A 2D sheet of Bi2Sb4Te5Se4 was studied in HSE (remark: doubtful), where its EA equals 4.64 eV.
Within TPSS, a film, in (001) orientation, of Ba2SnO4 (about 13 Å thick) is found to have an EA of 1.09 eV.
Within GGA-PBEsol, the cubic AlP (110) surface (11.6 Å film) is found to have an EA of 4.58 eV.
the GaAl3PAs3 (010) surface [#8] (8.0 Å film) was studied in WC, where its EA equals 4.30 eV.
In experiments on SiO2 (amorphous), the electron affinity is 0.9 eV (300 K, approximate). Within PBE0@PBE, the (100) surface of alpha-cristobalite SiO2 [P41212] (10.1 Å film) is found to have an EA of 3.36 eV.
Within PBE+D3, the zinc-blende SnC (110) surface (5.3 Å film, hydrogen-capped) is found to have an EA of 2.34 eV.
Within GGA-PBE, the Mg2SSe (11-20) surface [#156] (4.1 Å film) is found to have an EA of 3.25 eV.
the Cd2Zn2SeTe3 (11-20) surface [#160] (4.4 Å film) was studied in GGA-PBE, where its EA equals 3.48 eV.